First-principles data

vdW-DF3-opt1 gives the (100) facet of BiCuS2 (Fdd2) (9.5 Å thick film) an electron affinity χ of 3.92 eV.

vdW-DF-C09 gives CuSi2P3 (Cm) a computed VBM–CBM gap of 0.00 eV.